According to r2SCAN+rVV10, LiHg₂I (Cmcm, #63) has a states at the Fermi level per eV per atom of its element (Hg 5d) of 0.003 and a states at the Fermi level per eV per atom of its element (I 5p) of 0.004.
According to r2SCAN meta-GGA, LiCe₄Ge₄ (Pnma, #62) has a magnetisation of 0.25 T and a spin polarisation at Fermi level of 76 %.
At the r2SCAN+U+rVV10 shifted to the HSE06 gap level, FeC₂O₄·2H₂O (C2/c, #15) shows a refractive index at long wavelengths of 1.65, an electronic permittivity of 2.71, a refractive index at 589 nm of 1.67, a birefringence at long wavelengths of 0.278, a birefringence at 589 nm of 0.300 and a Abbe number of 39.
According to r2SCAN + SOC, AgIn(SeO₄)₂ (C2/m, #12) has a valence spin splitting of 0.00 meV, a valence spin splitting coefficient α of 0.00 eV Å, a conduction spin splitting of 0.00 meV and a conduction spin splitting coefficient α of 0.00 eV Å.
According to r2SCAN meta-GGA, EuPtGe (P2₁3, #198) has an absorption of a small sphere in water (400 to 700 nm) of 16 μm²/μm³ and an absorption of a small sphere in water (700 to 1350 nm) of 5.8 μm²/μm³.
At the r2SCAN meta-GGA level, Cr₃NiAs₄ (P2/m, #10) shows an electrons per atom (filled shells, Cr 3d) of 5.0, a band centre from the Fermi level (filled shells, Cr 3d) of -2.36 eV, an electrons per atom (filled shells, Ni 3d) of 8.7, a band centre from the Fermi level (filled shells, Ni 3d) of -2.68 eV, an electrons per atom (filled shells, As 4s) of 1.6 and a band centre from the Fermi level (filled shells, As 4s) of -11.41 eV.
At the r2SCAN + SOC level, NaB3H8 (Pmn21) shows a valence spin splitting of 0.00 meV and a conduction spin splitting of 0.00 meV.
According to r2SCAN meta-GGA, La₄Mg₇Ge₆ (C2/m, #12) has a bulk modulus of 61 GPa.
At the r2SCAN meta-GGA level, SrLaZnGa (F4̄3m, #216) shows an interband ε2 (3 eV) of 5.0 and an interband ε2 (5 eV) of 5.0.
At the r2SCAN+rVV10 level, RbTl3Br8 (C2/m) shows a volume of 38.1 Å³ per atom.
At the r2SCAN meta-GGA level, PdRh₂Te₂ (Ibam, #72) shows a plasma frequency of 2.97 eV, a rms Fermi velocity of 4.73 ×10⁵ m/s, a resistivity times mean free path of 28.2 ×10⁻¹⁶ Ω m², a lowest plasma frequency of 2.61 eV, a highest plasma frequency of 3.29 eV and a resistivity times mean free path along best axis of 22.0 ×10⁻¹⁶ Ω m².
According to r2SCAN+rVV10, AlSiTe3 (P-31m) has a mean Bader charge (Al) of 1.87 e, a mean Bader charge (Si) of 0.69 e and a mean Bader charge (Te) of -0.85 e.